1. Ba₂PtO₄ (Pbam): r²SCAN+rVV10 heat of formation -1.98 eV per atom
2. stannite Cu₂HgGeTe₄ (I4̄2m): LDA heat of formation -0.05 eV per atom
3. Hf₂SnGeO₈ (I4̄m2): PBEsol heat of formation -2.50 eV per atom
4. ZrSe (P6₃mc): r2SCAN heat of formation -0.99 eV per atom
5. Ga₄AlSb₄As (I4̄m2): LDA heat of formation -0.17 eV per atom
6. HfTi3Si2 (P-3m1): RPA@r²SCAN (remark: doubtful: it includes the strain energy of another functional's geometry) heat of formation -0.54 eV per atom
7. Ti₂HfVGe₂ (P4̄m2): LDA heat of formation -0.54 eV per atom
8. D019 Ti₃In: LDA (remark: doubtful: it includes the strain energy of another functional's geometry) heat of formation -0.17 eV per atom
9. Sr2YAgSe4 (P2/m): r²SCAN+SOC heat of formation -1.84 eV per atom
10. Ta₂WB₂ (P4/mbm): PET-MAD-S 1.6 (machine-learned potential) heat of formation -0.74 eV per atom
11. Zr₂SiGe (Pmn2₁): r²SCAN+SOC heat of formation -0.93 eV per atom
12. AuPdSb (F4̄3m): HSE06 heat of formation -0.11 eV per atom
13. Ba₂SiS₄ (Ama2): PBEsol heat of formation -1.64 eV per atom
14. ScMoFe4 (F-43m): OFR2 (remark: doubtful) heat of formation -0.03 eV per atom
15. AuB (P3̄m1): HSE06 (remark: doubtful: it includes the strain energy of another functional's geometry) heat of formation 0.54 eV per atom
16. Zr6Cr3NiIr2 (Cmmm): r2SCAN heat of formation -0.31 eV per atom
17. SnPb₃SeTe₃ (R3m): SevenNet-l3i5 (machine-learned potential) heat of formation -0.42 eV per atom
18. GeTiO₄ (Cmmm): r2SCAN heat of formation -2.56 eV per atom
19. LiNaMoSe4 (I-4): LDA (remark: doubtful: it includes the strain energy of another functional's geometry) heat of formation -0.50 eV per atom
20. La₂ZnSi (Fm3̄m): MACE-MPA-0 (machine-learned potential) heat of formation -0.46 eV per atom
21. In2PSb (C2/m): r2SCAN (remark: doubtful: it includes the strain energy of another functional's geometry) heat of formation -0.05 eV per atom
22. BaTlSe₆I (P6̄m2): WC (remark: doubtful: it includes the strain energy of another functional's geometry) heat of formation -0.45 eV per atom
23. SnGe5Se5Te (P3m1): TPSS (remark: doubtful: it includes the strain energy of another functional's geometry) heat of formation -0.26 eV per atom
24. Rb2BaThSe4 (P2/m): PET-OMat-S+D3(BJ) (machine-learned potential) heat of formation -1.69 eV per atom
25. SrY₂Te₄ (P2/m): SevenNet-0 (machine-learned potential) heat of formation -1.56 eV per atom
26. HfZr₂NbN₄ (Pmm2): RPA@r²SCAN heat of formation -1.61 eV per atom
27. W₃NbC₄ (P6̄m2): WC (remark: doubtful: it includes the strain energy of another functional's geometry) heat of formation -0.24 eV per atom
28. MgZrAuZn (F4̄3m): PBEsol+SOC heat of formation -0.47 eV per atom
29. CdGeTeO₆ (P312): LAK heat of formation -1.57 eV per atom
30. CaPb4S5 (I4/m): r2SCAN heat of formation -1.04 eV per atom
31. In₂Ga₂Te₃Se₃ (Cm): r²SCAN+D3(BJ) heat of formation -0.51 eV per atom
32. BaWF₆ (P312): PET-MAD-S 1.6 (machine-learned potential) heat of formation -3.11 eV per atom